First-principles data

1. reduced-density amorphous InGaZnO₄ (ρ = 5.24 g cm⁻³), O atom (bonded to 1 In and 2 Ga; 3.47 Å from the defect) at an O vacancy with one H 4.2 Å away (charge -1; as H on metal; the missing O was bonded to 2 In and 1 Zn; the metals nearest to the vacant site are In at 1.6 Å, In at 1.8 Å, Zn at 2.2 Å, Zn at 2.6 Å and In at 3.4 Å): r2SCAN (remark: such values missed their lab check; a learned potential made the glass; metals trap two of the electrons, and in HSE06 such forms are almost never as stable as charge +1) quadrupole coupling C_Q of ¹⁷O 4.53 MHz, field-gradient asymmetry η 0.58
2. a shorted capacitor of polar (Pca21) HfO2 (111) between Ru(0001) electrodes, 6 cation planes thick, hcp Ru strained to fit the film, abrupt single-domain model, polarization counted from cubic fluorite, with 1 O added for each outermost cation at its top interface, polarized toward the top interface: r2SCAN+rVV10 (remark: not checked against measurements) out-of-plane polarization in the film's middle as a share of the bulk's 124 %
3. a-In–Ga–Zn–O with cation ratio In:Ga:Zn = 3:1:1, O atom (bonded to 2 In and 1 Zn; 2.89 Å from the defect) at an O vacancy holding one H (charge +1; as H on metal; the missing O was bonded to 3 In and 1 Zn; nearest metals In at 2.1 Å, In at 2.2 Å, Zn at 2.2 Å, In at 2.4 Å and Ga at 2.9 Å): LAK on r2SCAN geometries (remark: such values missed their lab check; a learned potential made the glass) quadrupole coupling C_Q of ¹⁷O 5.20 MHz
4. AlN in P63mc, Ca on Al's site at the threading mixed (a+c) dislocation, Burgers vector 1/3⟨11-23⟩, line along [0001], glide plane (1-100), lowest core structure found, one defect per 10.0 Å of line: r2SCAN (remark: not checked against measurements) transition level above the bulk valence band (0/-1, at the core) 1.36 eV, transition level above the bulk valence band (+1/0, in the bulk) 0.11 eV, transition level above the bulk valence band (0/-1, in the bulk) 0.57 eV
5. Ge (germanium) in Fd3̄m, Ge-site Al impurity at the 90-degree Shockley partial dislocation, Burgers vector 1/6⟨112⟩, line along ⟨110⟩, glide plane (111), core structure: glide set, with the single-period reconstruction, one defect per 16.1 Å of line: r2SCAN distance from Al to its nearest atom (in the bulk, charge -1) 2.45 Å, Löwdin charge of Al (in the bulk, charge -1) 0.14 e
6. gaseous GaFI2, name: fluorodiiodogallium: binary-encounter-Bethe (BEB) theory on G0W0 levels//ωB97X-D3(BJ) (remark: not checked against measurements) total electron-impact ionization cross section at 12 eV 0.981 Å², total electron-impact ionization cross section at 15 eV 3.28 Å², total electron-impact ionization cross section at 20 eV 6.64 Å², total electron-impact ionization cross section at 30 eV 10.7 Å², total electron-impact ionization cross section at 50 eV 13.5 Å², total electron-impact ionization cross section at 70 eV 13.8 Å²
7. heavily doped ZnSe (F-43m) with 1.56% substitution of Zn by Ga ([Ga] = 3.4×10²⁰ cm⁻³), host at its undoped r2SCAN lattice constants, with an ordered array of neutral impurities: r2SCAN (remark: not checked against measurements) mean linear lattice strain if the cell were freed 0.140 %, linear lattice strain per dopant density 4.07 Å³, calculated change in the band gap from the dopants' lattice strain alone -0.018 eV
8. Cu (copper) in Fm3̄m, Ir_Cu-C_i pair, supercell, N_sites = 108: r2SCAN (remark: not checked against measurements; only an order of magnitude, with no vibrational entropy) log10 of the equilibrium pairing constant (the pairs' concentration over the product of the lone atoms', all per host atom, in dilute solution at 100 °C) 7.5, log10 of the equilibrium pairing constant (the pairs' concentration over the product of the lone atoms', all per host atom, in dilute solution at 400 °C) 4.5
9. reactant-complex minimum on the gas-phase potential energy surface for the protolysis WBr₅ + HN(CH₃)₂ → W(N(CH₃)₂)Br₄ + HBr, multiplicity = 2: PW6B95-D3(BJ)//ωB97X-D3(BJ) (remark: not checked against measurements; strong spin-orbit coupling is left out) enthalpy at 298 K relative to the separated reactants -119.8 kJ/mol
10. single magnesium adatom at an A-type step, with its square microfacet, on Pt(111): transition-state theory on PBEsol (remark: the same calculation in r2SCAN+rVV10 missed its lab check on barriers) rate per path of descending the step by a hop (25 °C) 2.4e+06 s⁻¹, rate per path of descending the step by a hop (100 °C) 4.1e+07 s⁻¹, rate per path of descending the step by a hop (250 °C) 1e+09 s⁻¹, rate per path of descending the step by a hop (400 °C) 6.3e+09 s⁻¹
11. ZrO₂:Y,Cl (P21/c monoclinic) with 3.12% cation-site Y and 1.56% anion-site Cl, cell and ions relaxed to zero stress, single Zr₃₁YO₆₃Cl SQS cell: HSE06 (remark: not checked against measurements) mean optical permittivity 4.53
12. reaction Ni(cyclo[C(CHCH3)CHCHCHCH])* → Ni* + cyclo[C(CHCH3)CHCHCHCH]* on Ni/Si-terminated NiSi(010) (axes b < a < c): optB88-vdW//rev-vdW-DF2 (remark: this method puts whole depositions too far uphill; a bond is so stretched that an adsorbate may be little more than its pieces) reaction energy (each species adsorbed separately) -0.36 eV
13. solid Os(cod)(C7H7F) (C7H7F has SMILES Cc1ccc(F)cc1), hypothetical molecular crystal built by substitution in the Ru analogue's structure, P21/c, 4 f.u. in the primitive cell, crystallographic disorder replaced by an ordered arrangement: rev-vdW-DF2 (remark: this method missed its lab check on differences between like compounds; melting and decomposition are ignored; this method overstates metal-organics' vapor pressures, on average over tenfold; this functional's sublimation energies depend on the pseudopotentials) log10 of the vapor pressure in Pa (25 °C) -2.5, log10 of the vapor pressure in Pa (75 °C) 0.2, log10 of the vapor pressure in Pa (125 °C) 2.2, log10 of the vapor pressure in Pa (175 °C) 3.7, sublimation temperature at a vapor pressure of 1 Torr 397 K
14. RuSi (ruthenium monosilicide) in Pm3̄m, vacancy-mediated Fe diffusion, Ru-site species + V_Ru pair, chemical-potential range cut off by elemental precipitation or spontaneous vacancies, stability against other compounds not imposed: optB86b-vdW on r2SCAN geometries (remark: the same calculation in r2SCAN missed its lab check; an upper bound; diffusion in real samples may be far faster) activation energy of diffusion with equilibrium vacancies (Ru-rich) 4.89 eV, activation energy of diffusion with equilibrium vacancies (Si-rich) 4.29 eV
15. α-Ga2O3 (R-3c) with Cl on 4.17% of the O sites (2.6×10²¹ cm⁻³), periodic array of neutral dopants, at the undoped r2SCAN lattice, no spin-orbit coupling: r2SCAN (remark: the same calculation in HSE06 missed its lab check) Fermi level above the valence band edge 5.326 eV, optical effective mass of the electrons 0.556 m_e, unscreened plasma energy 2.54 eV
16. TaH₂I₃ + H₂ → TaH₃I₂ + HI (gas-phase protonolysis): PW6B95-D3(BJ)//ωB97X-D3(BJ) (remark: the same calculation in ωB97M-V missed its lab check on activation energies; the saddle lies below the separated products) activation enthalpy at 298 K (from separated reactants, singlet path) 138.6 kJ/mol